DFT results

r²SCAN+rVV10 predicts that PtSSe [C2/m, monoclinic] has a lowest q = 0 optical phonon frequency ν_opt (minus sign if imaginary) of 100.3 cm⁻¹.